Computed values

alpha-aluminium oxide in R$\bar{3}$c, complex formed by a carbon-on-oxygen substitution and a nitrogen-on-oxygen substitution (C$_{\mathrm{O}}$–N$_{\mathrm{O}}$), charge +2, C1 symmetry by HSE06 at r2SCAN's lattice → C–N bond length at the defect 1.410 angstrom
h-boron nitride, complex formed by a beryllium-on-boron substitution and a carbon-on-boron substitution (Be$_{\mathrm{B}}$–C$_{\mathrm{B}}$), at the measured lattice, charge 0, Cs symmetry by HSE06 → smallest bond length r(C–N) at the defect centre 1.322 angstrom